Calculated properties

We ran DFT (PBEsol) on monoclinic titanium cobalt palladium silicide (TiCo2PdSi4) (Pm) and found that its average Pd-site bond length (6 nearest neighbors) is 2.554 Å.
When monoclinic nickel palladium germanide (NiPdGe2) (P2_1/m) is calculated with DFT (r2SCAN), the average Pd-site bond length (6 nearest neighbors) is 2.581 Å.